[MACE-MPA-0 (machine-learned potential)] AuGaGeSe4 (I-4): E_f = -0.33 eV atom⁻¹
[PET-OMat-S (machine-learned potential)] intermetallic ZrCuSn2(100) slab (P4/nmm, no. 129), 4.1 Å thick: surface energy = 0.91 J/m2
[r2SCAN] Ti2WSi6 (C222): D(E) averaged from about 0.4 eV below to about 0.4 eV above E_F = 0.280 states/eV per atom
[TPSS] PbSn4Se5 (lead tin selenide) (I4/mmm, no. 139), Cl_Se defect (next to 4 Pb and 2 Sn), 10% Cl doping: computed E_gap (HOMO-LUMO) = 0.000 eV
[LDA] WMoSe4 (tungsten molybdenum selenide) (C2/m, no. 12), 2D sheet, 1 layer thick: electron affinity (EA) = 4.08 eV
[HSE06] tin(IV) selenide, neutral V_Sn defect in a sheet, +0.5% in-plane biaxial strain, 36-atom supercell: ionization potential = 6.27 eV
[PBEsol] PdSeS (Pca2_1, no. 29): volume per atom = 19.9 Å^3/atom
[LDA] 1T-vanadium(IV) sulfide (P-3m1, no. 164), 2D sheet, 4-layer-thick film: cleaving energy = 0.31 J/m2
[PBE] PtNiSi (platinum nickel silicide) (P3m1, no. 156), (11-20) slab, 7.8 Å thick: E_vac − E_F = 4.95 eV
[PBEsol] HfTi2N3 (hafnium titanium nitride) (C2/c, no. 15), (010) slab, 13.8 Å thick: E_vac − E_F = 3.11 eV
[PBE] MgZnSi2O6 (R3, no. 146): E_f = -2.33 eV atom⁻¹
[r2SCAN] hafnium zirconate (P2_1, no. 4) (remark: doubtful: it includes the strain energy of another functional's geometry): E_f = -3.86 eV atom⁻¹
[PBEsol] Zn5S3Se2(11-20) slab (R3m, no. 160), 3.9 Å thick: electron affinity (EA) = 3.19 eV
[rev-vdW-DF2] HfSnS2Se2 (Pm), sheet, 2 layers (remark: doubtful): E_vac − E_F = 6.10 eV
[PBE] KLaSn2O6 (P4/mmm): unit-cell parameter a = 4.098 Å, unit-cell parameter c = 8.266 Å, calculated density = 6.118 g/cc, ⟨d_NN⟩ = 2.211 Å, average distance between K and its 12 nearest neighbours = 3.044 Å
[LDA] Al4TeSeS2 (P3m1, no. 156), Hg_Al defect (site 1 of 4), 1/16 substitution: computed E_gap (HOMO-LUMO) = 0.000 eV
[PBEsol] Ga13C2 (gallium carbide) (R-3m, no. 166): E_f = 0.25 eV atom⁻¹
[PBEsol] SnSiO4(100) slab (Pmn2_1, no. 31), 7.5 Å thick (remark: doubtful: the cell's symmetry or starting geometry may have kept it from a lower structure): ionization potential = 6.30 eV
[LDA] fcc aluminium(001) slab, 14.1 Å thick: E_vac − E_F = 4.35 eV; vs expt.: work function 4.41 eV (fcc, (001) face)
[rSCAN] Cu2SeBr (R3m, no. 160): computed band gap E_g = 0.00 eV
[MACE-MPA-0 (machine-learned potential)] β-germanium monotelluride(100) slab, 18.0 Å thick (remark: doubtful: the cells may differ in a second way, such as a distortion that only some of them made, so their differences needn't come from the stated change): surface energy = 0.07 J/m2
[LDA] ZrOs (Pm-3m), (110) surface, 13.9 Å film: E_vac − E_F = 4.54 eV
[LDA] full-Heusler TiRu2Al, Cd_Al defect, 1/8 substitution: unit-cell parameter a = 6.009 Å, average distance from the impurity site to the 8 nearest atoms = 2.670 Å, change in average atomic volume = 1.230 %
[rev-vdW-DF2] ThTl3, (111) film, about 11 Å thick (remark: doubtful): D(E) averaged from about 0.2 eV below to about 0.2 eV above E_F = 0.438 states/eV per atom